DFT results

With PET-MAD-S 1.6 (machine-learned potential), we obtain for AgAu2AsTe4 (I-42m) a bulk modulus of 49 GPa.

With SevenNet-l3i5+D3(BJ) (machine-learned potential), we obtain for CBr2OS (P21/c) (remark: doubtful: it relaxed to a cell whose proportions differ from the given one's by over 8%) a bulk modulus of 4 GPa.